First-principles data

HSE06 on r²SCAN geometries predicts that an In atom (neighbours O at 2.07, 2.10, 2.17, 2.17 and 2.18 Å; nearest metal Ga at 3.02 Å; 4.96 Å from the defect) at an O vacancy holding one H (charge 0; as H on metal; the missing O was bonded to 3 In and 1 Zn; nearest metals Zn at 1.8 Å, In at 2.2 Å, In at 2.4 Å, In at 2.4 Å and Ga at 3.7 Å) in non-crystalline InGaZnO$_4$ (remark: not checked against measurements; a learned potential made the glass; it may ionize in a larger cell; this method's Ga and In couplings were 30 to 70% too small in two measured radicals; the isotropic part lacks core polarization; this form is never the stable one in HSE06) has an isotropic ¹¹⁵In hyperfine coupling of 88.0 MHz, a principal ¹¹⁵In hyperfine value (smallest in size) of 85.0 MHz, a principal ¹¹⁵In hyperfine value (middle in size) of 85.0 MHz and a principal ¹¹⁵In hyperfine value (largest in size) of 95.0 MHz. HSE06 on r²SCAN geometries predicts that an In atom (neighbours O at 2.09, 2.09, 2.10, 2.12 and 2.27 Å; nearest metal Zn at 3.25 Å; 4.39 Å from the defect) at an O vacancy holding one H (charge 0; as H on metal; the missing O was bonded to 1 In, 2 Ga and 1 Zn; nearest metals Ga at 1.9 Å, Zn at 2.1 Å, Ga at 2.5 Å, In at 2.7 Å and Ga at 3.3 Å) in amorphous 2:3:1 indium-gallium-zinc oxide (remark: not checked against measurements; a learned potential made the glass; it may ionize in a larger cell; this method's Ga and In couplings were 30 to 70% too small in two measured radicals; the isotropic part lacks core polarization; this form is never the stable one in HSE06) has an isotropic ¹¹⁵In hyperfine coupling of 334 MHz, a principal ¹¹⁵In hyperfine value (smallest in size) of 330 MHz, a principal ¹¹⁵In hyperfine value (middle in size) of 330 MHz and a principal ¹¹⁵In hyperfine value (largest in size) of 342 MHz. HSE06 on r²SCAN geometries predicts that an In atom (neighbours O at 2.05, 2.21 and 2.24 Å; H at 1.85 Å; nearest metal Ga at 3.03 Å; 1.69 Å from the defect) at an O vacancy with one H 2.2 Å away (charge 0; as H on metal; the missing O was bonded to 2 In and 1 Ga; the metals nearest to the vacant site are In at 1.7 Å, Ga at 1.9 Å, In at 2.9 Å, Zn at 3.2 Å and In at 3.4 Å) in amorphous In-Ga-Zn oxide (In:Ga:Zn = 3:1:1) (remark: not checked against measurements; a learned potential made the glass; it may ionize in a larger cell; this method's Ga and In couplings were 30 to 70% too small in two measured radicals; the isotropic part lacks core polarization; this form is never the stable one in HSE06) has an isotropic ¹¹⁵In hyperfine coupling of 1295 MHz, a principal ¹¹⁵In hyperfine value (smallest in size) of 1235 MHz, a principal ¹¹⁵In hyperfine value (middle in size) of 1246 MHz and a principal ¹¹⁵In hyperfine value (largest in size) of 1405 MHz. r2SCAN predicts that an In atom (neighbours O at 2.12, 2.17, 2.18, 2.21, 2.22 and 2.32 Å; nearest metal In at 3.27 Å; 5.33 Å from the defect) at an O vacancy holding one H (charge 0; as H on metal; the missing O was bonded to 2 In and 1 Ga; nearest metals In at 2.0 Å, Ga at 2.2 Å, Ga at 2.9 Å, In at 3.3 Å and In at 3.6 Å) in a-InGaO (In:Ga = 3:1) (remark: not checked against measurements; a learned potential made the glass; it may ionize in a larger cell; this method's Ga and In couplings were 30 to 70% too small in two measured radicals; the isotropic part lacks core polarization; this form is never the stable one in HSE06) has an isotropic ¹¹⁵In hyperfine coupling of 283 MHz, a principal ¹¹⁵In hyperfine value (smallest in size) of 280 MHz, a principal ¹¹⁵In hyperfine value (middle in size) of 281 MHz and a principal ¹¹⁵In hyperfine value (largest in size) of 288 MHz.